[r2SCAN] Sr4Ti3GeO12 in Im-3m: incompressibility = 191 GPa, shear modulus = 125 GPa, elastic modulus = 308 GPa